DFT results

amorphous InGaZnO₄ with a low mass density of 5.24 g cm⁻³, In atom (with a share of the trapped electrons; neighbours O at 2.13, 2.22 and 2.32 Å; nearest metal Zn at 2.65 Å; 1.7 Å from the defect) at an O vacancy (charge 0; the missing O was bonded to 1 In and 2 Zn; nearest metals In at 1.7 Å, Zn at 1.7 Å, Zn at 2.9 Å, Ga at 3.1 Å and Ga at 3.3 Å)
functional: r²SCAN
remark: such values missed their lab check, which had only other elements; a learned potential made the glass; the sign means little, as η is near 1
¹¹⁵In C_Q: -435 MHz
η (EFG): 0.96